First-principles data

Calculations on AlGa3TeS2Se [Cm] with r2SCAN+D3(BJ) (remark: doubtful: it includes the strain energy of another functional's geometry) yield an energy of mixing from AlGa3Te3Se and AlGa3S3Se in the P3m1 structure of 17.99 meV/atom.